DFT results

When TaIrTe4 [Pmn21] (r2SCAN structure, axes a < b < c) is calculated with r2SCAN + Boltzmann transport with a constant mean free path (remark: this method missed its lab check; without dispersion, so weakly bound layers or chains may lie too far apart; its Fermi surface is small, so slight doping could change this greatly; the bands' parts of the mean Hall coefficient nearly cancel, so unequal scattering could change even its sign; so anisotropic that a polycrystal's value can lie far from the mean), the Hall carrier concentration n_H at 295 K (from the magnitude of the mean R_H) is 0.0418 ×10²² cm⁻³ and the Hall mobility per nm of mean free path at 295 K is 6.80 cm²/(V s). We ran unimolecular rate theory on r2SCAN-D4//PBE0-D3(BJ) on gaseous AlH2Br (10 Pa in 100 Pa of N2) (remark: the same calculation in ωB97M-V missed its lab check on main-group rates; the program warned about an electronic state) and found that its log10(k_tot/s⁻¹) for one-step unimolecular decomposition at 100 °C is -28.5, its log10(k_tot/s⁻¹) for one-step unimolecular decomposition at 200 °C is -20.0, its log10(k_tot/s⁻¹) for one-step unimolecular decomposition at 300 °C is -14.6 and its log10(k_tot/s⁻¹) for one-step unimolecular decomposition at 400 °C is -10.8. When a C atom (in C5H6F3O2; bonded to H and 2 C) of reacted trifluoroacetylacetone (enol) (turned into C5H6F3O2 (with H from the slab, on Si)) on Si(100)-(2×1), with one H on each dimer atom (coverage 0.85 per nm²) is calculated with r2SCAN ΔSCF on r2SCAN+rVV10 geometries (remark: its lab check passed, but had no case like this; other products may be lower), the C 1s XPS peak position on a binding-energy scale zeroed at the adsorbate-free surface's vacuum level and calibrated with one measured line is 288.89 eV. We ran RPBE//rev-vdW-DF2 on the reaction Ni(CH2CCH2)(Cp)* → Ni(Cp)* + CH2CCH2* on Ni-terminated δ-Ni2Si(100) (axes b < a < c) and found that its activation energy (E_a) relative to the adsorbed reactant state is 0.32 eV. When one Cu atom on free-standing monolayer h-BN with a single B vacancy, at 4% biaxial tension is calculated with RPBE on r2SCAN+rVV10 geometries (remark: the same calculation in r2SCAN+rVV10 missed its lab check), the adsorption energy at the most stable site, relative to the isolated atom (positive = bound) is 5.65 eV, the transition-state energy for penetration relative to the free atom is -5.26 eV, the most favourable site energy, adatom on the perfect sheet taken as zero is -5.69 eV and the energy difference between the penetration transition state and an adatom on the pristine sheet, positive if the transition state is higher is -5.30 eV. We ran LAK on r2SCAN geometries on a Ga atom (bonded to 5 O; 3.16 Å from the defect) at interstitial H (charge -1; as H on metal; nearest metals Ga at 1.9 Å, In at 1.9 Å, Ga at 3.2 Å, Ga at 3.2 Å and Ga at 3.4 Å) in glassy InGaZnO₄ (remark: such values missed their lab check; a learned potential made the glass; usually not the lowest form at this charge; includes a lasting rearrangement of the glass) and found that its quadrupole interaction constant C_Q of the ⁷¹Ga nucleus is -20.9 MHz. We ran CCSD(T)//ωB97X-D3(BJ) on the gas-phase dissociative electron attachment e⁻ + Co(O2CH) → Co⁻ + O2CH (remark: not checked against measurements) and found that its E_th (thermochemical, 0 K) is 3.23 eV. When an O atom (neighbours Ga at 1.86 Å (which has 5 O), Zn at 2.01 Å (4 O), In at 2.19 Å (6 O), In at 2.52 Å (6 O); 2.33 Å from the defect) at interstitial H (charge 0; as H on metal; nearest metals Zn at 1.8 Å, In at 2.0 Å, In at 2.7 Å, Zn at 2.9 Å and Zn at 3.6 Å) in amorphous 5:1:3 indium-gallium-zinc oxide is calculated with LAK on r2SCAN geometries (remark: a learned potential made the glass; the structure isn't a minimum in HSE06; this form is never the stable one in HSE06), the A_iso(¹⁷O) is -33.5 MHz, the principal value of A(¹⁷O) with the smallest magnitude is -17.2 MHz, the intermediate-magnitude ¹⁷O A-tensor principal component is -17.4 MHz and the largest-magnitude ¹⁷O A-tensor principal component is -65.7 MHz.